Within r2SCAN, the (110) surface of ScZrRu2 (Fm-3m) (9.0 Å film) is found to have a density of states within about 0.2 eV of the Fermi energy of 0.845 states/eV per atom.
Within PBEsol, a (110)-oriented film of MgGeO3 (about 8 Å thick, with Se for the outermost O) is found to have a density of states within about 0.2 eV of the Fermi energy of 0.096 states/eV per atom.
Within r²SCAN+SOC, a LaYRuCu(1 1 0) slab (F-43m) (7.3 Å film) is found to have a density of states within about 0.2 eV of the Fermi energy of 0.703 states/eV per atom.
a SrMg2PtSi(1 0 0) slab (I4mm) (11.0 Å film) was studied in SCAN+rVV10, where its density of states within about 0.2 eV of the Fermi energy equals 0.537 states/eV per atom.
Within HSE06, a Ca2CuO2Cl2(1 0 0) slab (I4/mmm) (9.6 Å film) is found to have a density of states within about 0.2 eV of the Fermi energy of 0.091 states/eV per atom.
Within LDA, a sheet of MoVS3Se (Cm) (2 layers) is found to have a density of states within about 0.2 eV of the Fermi energy of 0.549 states/eV per atom.
Within vdW-DF3-opt2, ZrNiGe (P4/nmm) is found to have a density of states within about 0.2 eV of the Fermi energy of 0.525 states/eV per atom.
A (110)-oriented film of LaSb (about 15 Å thick, with Y for the outermost La) was studied in PBEsol+SOC, where its density of states within about 0.2 eV of the Fermi energy equals 0.518 states/eV per atom.
Within r2SCAN, the (110) surface of MgScCuZn (F-43m) (4.5 Å film) is found to have a density of states within about 0.2 eV of the Fermi energy of 0.582 states/eV per atom.
Within vdW-DF2, an Ag2Te2Se(1 0 0) slab (C2/m) (6.9 Å film) is found to have a density of states within about 0.2 eV of the Fermi energy of 0.655 states/eV per atom.
a Mo4BSi(1 0 1) slab (P4/mcc) (3.7 Å film) was studied in HSE06, where its density of states within about 0.2 eV of the Fermi energy equals 0.372 states/eV per atom.
A (001)-oriented film of TiNiAl2 (about 12 Å thick (on the ordered crystal's own axes)) was studied in HSE06, where its density of states within about 0.2 eV of the Fermi energy equals 0.398 states/eV per atom.